Computed values

ordered CSi$_{0.5}$Ge$_{1.5}$ (space group Imm2) | DFT (r2SCAN) | ρ: 4.861 g/cm3 | mean NN distance: 2.070 angstrom | cell parameter a: 3.216 angstrom | b lattice parameter: 3.751 angstrom | length of lattice vector c: 15.29 angstrom | mean C-site bond distance (CN = 4): 1.980 angstrom
BaRh$_{2}$Mg$_{3}$ (space group P6/mmm) | DFT (r2SCAN) | ρ: 5.220 g/cm3 | mean NN distance: 2.815 angstrom | cell parameter a: 6.284 angstrom | length of lattice vector c: 3.870 angstrom | mean Mg-site bond distance (CN = 8): 2.897 angstrom
HfNb3AuIn (space group P1) | DFT (r2SCAN) | ρ: 11.28 g/cm3 | mean NN distance: 2.849 angstrom | cell parameter a: 5.732 angstrom | b lattice parameter: 5.739 angstrom | length of lattice vector c: 7.263 angstrom | mean Au-site bond distance (CN = 14): 3.120 angstrom
Si5C3SnGe (space group Cm) | DFT-PBEsol | ρ: 4.361 g/cm3 | mean NN distance: 2.026 angstrom | cell parameter a: 19.98 angstrom | b lattice parameter: 3.076 angstrom | length of lattice vector c: 4.674 angstrom | lattice angle β of the conventional cell: 102.9 degrees
Rb$_{2}$K$_{3}$NaF$_{6}$ (space group C2) | DFT (r2SCAN) | ρ: 2.979 g/cm3 | mean NN distance: 2.447 angstrom | cell parameter a: 6.188 angstrom | b lattice parameter: 12.96 angstrom | length of lattice vector c: 6.186 angstrom | lattice angle β of the conventional cell: 107.1 degrees
ordered Zn$_{0.2}$Cd$_{0.8}$S$_{0.6}$Te$_{0.4}$ (space group P1) | DFT (r2SCAN) | ρ: 5.227 g/cm3 | mean NN distance: 2.515 angstrom | cell parameter a: 6.042 angstrom | b lattice parameter: 7.350 angstrom | length of lattice vector c: 7.403 angstrom | average bond length from Zn to its 4 closest atoms: 2.437 angstrom
Cu$_{2}$ZnSnSe$_{3}$S (space group Cm) | DFT (r2SCAN) | ρ: 5.417 g/cm3 | mean NN distance: 2.362 angstrom | cell parameter a: 7.919 angstrom | b lattice parameter: 7.964 angstrom | length of lattice vector c: 6.886 angstrom | lattice angle β of the conventional cell: 125.0 degrees
Ag$_{2}$UO$_{4}$ (space group I4/mmm) | DFT (r2SCAN) | ρ: 7.986 g/cm3 | mean NN distance: 2.067 angstrom | cell parameter a: 4.400 angstrom | length of lattice vector c: 11.12 angstrom | mean Ag-site bond distance (CN = 9): 2.795 angstrom
Ti$_{2}$CuAl$_{9}$ (space group P$\bar{3}$m1) | DFT (r2SCAN) | ρ: 3.628 g/cm3 | mean NN distance: 2.753 angstrom | cell parameter a: 5.530 angstrom | length of lattice vector c: 6.949 angstrom | mean Ti-site bond distance (CN = 12): 2.795 angstrom
CdInAsS (space group R3m) | DFT (r2SCAN) | ρ: 5.126 g/cm3 | mean NN distance: 2.574 angstrom | cell parameter a: 4.252 angstrom | length of lattice vector c: 20.74 angstrom | mean In-site bond distance (CN = 4): 2.587 angstrom
Cd$_{4}$Cl$_{3}$FAt$_{4}$ (space group I$\bar{4}$2m) | HSE06+D3 | ρ: 6.616 g/cm3 | mean NN distance: 2.732 angstrom | cell parameter a: 6.152 angstrom | length of lattice vector c: 18.77 angstrom | mean distance between the Cd site and its first-shell neighbors: 2.403 angstrom
Li$_{2}$ZnSnTe$_{4}$ (space group I$\bar{4}$2m) | DFT (r2SCAN) | ρ: 4.712 g/cm3 | mean NN distance: 2.700 angstrom | cell parameter a: 6.187 angstrom | length of lattice vector c: 13.04 angstrom | mean Li-site bond distance (CN = 4): 2.732 angstrom